[r2SCAN+U] O4PtV [#12]: shear modulus = 50 GPa, Young's modulus (Y) = 133 GPa
[SCAN] Nd2MnN2 [I4/mmm]: mass per unit volume = 7.32 g cm⁻³, density of states at the Fermi level = 0.26 per eV per atom
[r²SCAN] LiMoO3 [#161]: smallest principal value of ħω_p = 4.39 eV, middle principal plasma frequency normalised by the highest = 0.88, solar absorptance αs (flat surface) = 49 %, visible light transmittance of a film 10 nm thick = 93 %, plasmonic figure of merit −ε′/ε″ at 633 nm = 0.70, reflectivity at 633 nm = 34 %
[isotropic Eliashberg theory in r2SCAN] C7Hf4Sc2 [#139]: isotropic Eliashberg Tc (r2SCAN) = 0.4 K
[r²SCAN] Al2GeN4Zn [#121]: mass per unit volume = 4.74 g cm⁻³, E_compound − E_competing phases = 9 meV atom⁻¹, cohesive energy Ec = 4.94 eV atom⁻¹
[r²SCAN] Ag2Mg5Sb4(221) [#111]: γ_surf = 0.47 J m-2
[HSE06+D3] ClCuIn2Se3 [#8]: magnetic moment = 0.00 μ_B/atom
[AMSET (on r2SCAN's bands)] BCuO2 [#122], wavelength: 193, thickness: 1200, diameter: 40, bias: 3, gap: HSE06, bands: semilocal: photodiode electron mobility μn = 73.2 cm2/V·s, photodiode hole mobility μh = 1.2 cm2/V·s
[r2SCAN+rVV10] MgTe4Zn3 [#121]: largest principal value of the r2SCAN BTE lattice thermal conductivity tensor at room temperature = 12.96 W/mK
[r²SCAN] wurtzite-stannite copper cadmium germanium sulfide: shear modulus = 30 GPa, Young's modulus (Y) = 79 GPa
[r2SCAN+rVV10] AgLuMg2S4 [#65]: E_f = -1.56 eV atom⁻¹
[PBEsol] F3NbO3Ta [#160]: mass per unit volume = 5.07 g cm⁻³, E_compound − E_competing phases = 10 meV atom⁻¹, density of states at the Fermi level = 0.30 per eV per atom
[PBEsol] Be13Li3Pd2 [#187]: bulk modulus K = 107 GPa
[PBE0] NaAlSi6O(CN2)4N6 [P21]: static dielectric constant κ = 5.9
[r²SCAN] HfN4TiZr2 [#123]: calculated energy band gap = 0.00 eV
[r2SCAN+rVV10] Na2OS2Ti [#14]: calculated energy band gap = 2.83 eV
[r2SCAN+U] Ac2CuO4 [I4/mmm]: shear modulus = 72 GPa, Young's modulus (Y) = 186 GPa
[PBEsol] MgOs4Sc5 [#83]: magnetic moment = 0.00 μ_B/atom
[r²SCAN] Na4O5Re [#2]: E_f = -1.88 eV atom⁻¹
[r2SCAN+DMFT at 600 K with a fixed double counting, paramagnetic, from the conductivity under 0.5 eV] CaFeH3 [Pm-3m], double counting: fixed, bands: r2scan, kelvin: 600, wavelength: 5000: DMFT plasma frequency from the optical conductivity below 0.5 eV = 2.73 eV
[r2SCAN+rVV10] KVCl6 [R-3]: mass per unit volume = 2.61 g cm⁻³, E_compound − E_competing phases = 26 meV atom⁻¹, cohesive energy Ec = 3.25 eV atom⁻¹
[r2SCAN+rVV10] SbSn2(001) [#141]: work function = 4.17 eV
[r²SCAN] cubic perovskite calcium titanate: mass per unit volume = 3.95 g cm⁻³, E_compound − E_competing phases = 66 meV atom⁻¹, cohesive energy Ec = 6.44 eV atom⁻¹ [experiment: CaTiO3 (orthorhombic, Pnma): density 4.1 g/cm³]
[r²SCAN] Na3Li3As2 [P-3m1]: phononic thermal conductivity κph parallel to the crystallographic a axis at room temperature from the BTE at the r2SCAN level = 1.99 W/mK, κL along b at room temperature (r2SCAN, phonon BTE) = 1.99 W/mK, c-axis lattice thermal conductivity at room temperature from the Boltzmann transport equation with r2SCAN = 1.37 W/mK, κ-weighted median phonon MFP (r2SCAN, BTE, 300 K) = 10.6 nm, isotopically pure average lattice thermal conductivity at room temperature (r2SCAN, BTE) = 1.80 W/mK, relative weight of four-phonon processes in the scattering of heat-conducting phonons at room temperature (r2SCAN Boltzmann transport) = 12.0 %